compound  space group  case  method  remark  result
D019 WCo₃  P6₃/mmc, No. 194  biaxial ε∥ = +1.6%, (10-10) plane  DFT (LDA)  doubtful: the smearing may have much effect on the result  largest atomic spin magnetic moment 0.000 μB
Au₄Cu₃Hg  I4/mmm, No. 139  -  MS-B86bl  -  cell volume per atom 15.5 Å³/atom
ordered InGaTe₁.₅Se₁.₅  Cm, No. 8  -  r²SCAN+D3(BJ)  -  average first-shell bond length around the Se site 2.524 angstrom
Ta₆FeBi₂  P-62m, No. 189  -  DFT-r2SCAN  -  formation energy 0.31 eV per atom
Fe₃CoMnNi  P4mm, No. 99  -  rMS-RPBEl  -  density of states within about 0.2 eV of the Fermi energy 0.999 states/eV per atom; degree of spin polarisation around EF -38.77 %; largest atomic spin magnetic moment 2.910 μB
NiRh₃Co₄  P4mm, No. 99  -  PBEsol+DMFT  -  max. long-lived d moment (PM state) 0.921 μB; largest instantaneous d-shell magnetic moment 1.678 μB; mass enhancement factor 2.213
Ag₆Cu₃AlIn₂  C2/m, No. 12  -  BEEF-vdW  -  density of states within about 0.4 eV of the Fermi energy 0.286 states/eV per atom
TiNbAl₆  Cmmm, No. 65  -  PET-OMAD-S (machine-learned potential)  -  lowest optical phonon frequency at Γ (imaginary shown as negative) 117.5 cm-1